{"compound": "amorphous Si58Al42 oxynitride with 55% N", "method": "r²SCAN+rVV10", "remark": "a learned potential made the glass; this method failed its lab check; its conductivities tend to be low", "Allen-Feldman thermal conductivity at 100 K [W/(m K)]": 0.498, "Allen-Feldman thermal conductivity at 150 K [W/(m K)]": 0.790, "Allen-Feldman thermal conductivity at 200 K [W/(m K)]": 1.01, "Allen-Feldman thermal conductivity at 250 K [W/(m K)]": 1.18, "Allen-Feldman thermal conductivity at 400 K [W/(m K)]": 1.46, "Allen-Feldman thermal conductivity at 500 K [W/(m K)]": 1.56}
{"compound": "a-C-Si (46 at.% Si, balance C, 2.598 g/cc)", "method": "r²SCAN+rVV10", "remark": "a learned potential made the glass; the glass is under strong stress; this method failed its lab check; its conductivities tend to be low", "Allen-Feldman thermal conductivity at 600 K [W/(m K)]": 1.53}
{"compound": "a-As0.34Se0.23S0.22Ag0.21", "method": "r²SCAN+rVV10", "remark": "a learned potential made the glass; this method failed its lab check; its conductivities tend to be low", "Allen-Feldman thermal conductivity at 600 K [W/(m K)]": 0.200}
{"compound": "amorphous Sb25Se54Te21", "method": "r²SCAN+rVV10", "remark": "a learned potential made the glass; this method failed its lab check; its conductivities tend to be low", "Allen-Feldman thermal conductivity at 100 K [W/(m K)]": 0.156, "Allen-Feldman thermal conductivity at 150 K [W/(m K)]": 0.164, "Allen-Feldman thermal conductivity at 200 K [W/(m K)]": 0.167, "Allen-Feldman thermal conductivity at 250 K [W/(m K)]": 0.169, "Allen-Feldman thermal conductivity at 400 K [W/(m K)]": 0.171, "Allen-Feldman thermal conductivity at 500 K [W/(m K)]": 0.171}
{"compound": "a-Se0.94Ge0.06", "method": "r²SCAN+rVV10", "remark": "a learned potential made the glass; this method failed its lab check; its conductivities tend to be low", "Allen-Feldman thermal conductivity at 600 K [W/(m K)]": 0.128}
{"compound": "amorphous Zr55Si36Ta9 oxide", "method": "r²SCAN+rVV10", "remark": "a learned potential made the glass; this method failed its lab check; its conductivities tend to be low", "Allen-Feldman thermal conductivity at 600 K [W/(m K)]": 0.936}
{"compound": "amorphous Ag21Te79", "method": "r²SCAN+rVV10", "remark": "a learned potential made the glass; this method failed its lab check; its conductivities tend to be low", "Allen-Feldman thermal conductivity at 100 K [W/(m K)]": 0.166, "Allen-Feldman thermal conductivity at 150 K [W/(m K)]": 0.173, "Allen-Feldman thermal conductivity at 200 K [W/(m K)]": 0.175, "Allen-Feldman thermal conductivity at 250 K [W/(m K)]": 0.176, "Allen-Feldman thermal conductivity at 400 K [W/(m K)]": 0.177, "Allen-Feldman thermal conductivity at 500 K [W/(m K)]": 0.178}
{"compound": "a-Sb0.42Se0.36Ge0.22", "method": "r²SCAN+rVV10", "remark": "a learned potential made the glass; this method failed its lab check; its conductivities tend to be low", "Allen-Feldman thermal conductivity at 100 K [W/(m K)]": 0.150, "Allen-Feldman thermal conductivity at 150 K [W/(m K)]": 0.158, "Allen-Feldman thermal conductivity at 200 K [W/(m K)]": 0.160, "Allen-Feldman thermal conductivity at 250 K [W/(m K)]": 0.162, "Allen-Feldman thermal conductivity at 400 K [W/(m K)]": 0.163, "Allen-Feldman thermal conductivity at 500 K [W/(m K)]": 0.164}
{"compound": "a-Hf0.93Ge0.07Ox", "method": "r²SCAN+rVV10", "remark": "a learned potential made the glass; this method failed its lab check; its conductivities tend to be low", "Allen-Feldman thermal conductivity at 100 K [W/(m K)]": 0.404, "Allen-Feldman thermal conductivity at 150 K [W/(m K)]": 0.554, "Allen-Feldman thermal conductivity at 200 K [W/(m K)]": 0.668, "Allen-Feldman thermal conductivity at 250 K [W/(m K)]": 0.752, "Allen-Feldman thermal conductivity at 400 K [W/(m K)]": 0.890, "Allen-Feldman thermal conductivity at 500 K [W/(m K)]": 0.933}
{"compound": "amorphous Zn50In31W19 oxide", "method": "r²SCAN+rVV10", "remark": "a learned potential made the glass; this method failed its lab check; its conductivities tend to be low", "Allen-Feldman thermal conductivity at 100 K [W/(m K)]": 0.401, "Allen-Feldman thermal conductivity at 150 K [W/(m K)]": 0.509, "Allen-Feldman thermal conductivity at 200 K [W/(m K)]": 0.579, "Allen-Feldman thermal conductivity at 250 K [W/(m K)]": 0.627, "Allen-Feldman thermal conductivity at 400 K [W/(m K)]": 0.702, "Allen-Feldman thermal conductivity at 500 K [W/(m K)]": 0.724}
{"compound": "a-SnZnOx (Sn:Zn = 69:31)", "method": "r²SCAN+rVV10", "remark": "a learned potential made the glass; this method failed its lab check; its conductivities tend to be low", "Allen-Feldman thermal conductivity at 100 K [W/(m K)]": 0.441, "Allen-Feldman thermal conductivity at 150 K [W/(m K)]": 0.585, "Allen-Feldman thermal conductivity at 200 K [W/(m K)]": 0.685, "Allen-Feldman thermal conductivity at 250 K [W/(m K)]": 0.755, "Allen-Feldman thermal conductivity at 400 K [W/(m K)]": 0.863, "Allen-Feldman thermal conductivity at 500 K [W/(m K)]": 0.896}
{"compound": "a-Ge0.5Zn0.4Al0.1O1.55", "method": "r²SCAN+rVV10", "remark": "a learned potential made the glass; this method failed its lab check; its conductivities tend to be low", "Allen-Feldman thermal conductivity at 100 K [W/(m K)]": 0.426, "Allen-Feldman thermal conductivity at 150 K [W/(m K)]": 0.556, "Allen-Feldman thermal conductivity at 200 K [W/(m K)]": 0.640, "Allen-Feldman thermal conductivity at 250 K [W/(m K)]": 0.698, "Allen-Feldman thermal conductivity at 400 K [W/(m K)]": 0.792, "Allen-Feldman thermal conductivity at 500 K [W/(m K)]": 0.822}